Calculated properties

Calculations on a neutral Ca antisite on the Pd site in CaPd4Au8 (C2/m, No. 12) (26-atom cell, from the pure elements) with r2SCAN+SOC (remark: doubtful: it includes the strain energy of another functional's geometry) yield a ΔEf of -0.9 eV.
With MACE-MPA-0+D3(BJ) (machine-learned potential), we obtain for ordered Cs0.5Rb1.5CaH4 (Amm2, No. 38) a V/N of 21 Å^3/atom.
Calculations on the (100) surface of SnSeTe (C2/m) (11.6 Å film) with PBEsol (remark: doubtful: the cell's symmetry or starting geometry may have kept it from a lower structure) yield a mean NN distance of 2.739 angstrom, a slab thickness between the outermost nuclei of 9.518 angstrom and a shortest interatomic distance d_min of 2.622 angstrom.
With HSE06, we obtain for Co2PtTe6(10-10) surface (P-31m, No. 162) (11.6 Å film) a vacuum work function of 5.0 eV.